Calculated properties

crystal & space group & functional & remark & magnetic moment [μB/atom] \\
\hline
hexagonal Tb-Pt-Zn compound TbPt3Zn2 & No. 194 & r2SCAN & 4f moments left out & 0.0 \\
tetragonal Mg-Ag-In compound Mg2AgIn8 & No. 123 & r2SCAN & - & 0.0 \\